Calculated properties

the Be4CdSe5(1 0 0) surface (I-4m2, #119) (slab thickness = 7.4 Å) was studied in LAK, where its conduction band minimum below the vacuum level equals 3.13 eV.

the ordered Ga0.2Al0.8As(1 0 0) surface (Imm2, #44) (slab thickness = 4.1 Å) was studied in DFT (PBE) (remark: doubtful: the k-points may have missed a band edge, or a crossing of bands), where its conduction band minimum below the vacuum level equals 3.65 eV.

The (11-20) surface of CdZnS2 (P3m1) (3.9 Å film) was studied in WC, where its conduction band minimum below the vacuum level equals 3.23 eV.

the O4RuW(1 0 0) surface (P-421m, #113) (slab thickness = 9.5 Å) was studied in r2SCAN meta-GGA, where its conduction band minimum below the vacuum level equals 5.58 eV.

the ordered Ge0.5Si0.5O2(1 0 0) surface (Pmn21, #31) (slab thickness = 7.0 Å) was studied in DFT-LDA, where its conduction band minimum below the vacuum level equals 6.30 eV.

Within DFT (PBEsol), the ordered GaAs0.8Sb0.2(0 1 0) surface (Cm, #8) (slab thickness = 4.1 Å) is found to have a conduction band minimum below the vacuum level of 3.76 eV.

Within DFT-LDA, the ordered Cd0.75Hg0.25Te(0 1 0) surface (Cm, #8) (slab thickness = 11.5 Å) is found to have a conduction band minimum below the vacuum level of 4.15 eV.

Within PBEsol+D3(BJ), a nanosheet of BiSbSeTe2 (R3m, #160) (3-layer) (remark: doubtful) is found to have a conduction band minimum below the vacuum level of 5.14 eV.